monoclinic HfO₂, ruthenium dopant on a hafnium site, charge -1, spin 1/2, about C1 symmetry, nucleus: O with 3 Hf at 2.12 to 2.24 Å and 1 Ru at 2.18 Å, 2.18 Å from the atom with the most spin by r2SCAN on HSE06 geometries => C_Q(¹⁷O) -2.20 MHz, atomic spin population (Voronoi partitioning) 0.022 electrons
alpha-quartz SiO2 (P3221), N on O's site next to interstitial F, charge -1, spin 1/2, about C1 symmetry, nucleus: O with 2 Si at 1.60 to 1.63 Å, 2.74 Å from the atom with the most spin by r2SCAN on HSE06 geometries => C_Q(¹⁷O) -5.02 MHz, atomic spin population (Voronoi partitioning) 0.008 electrons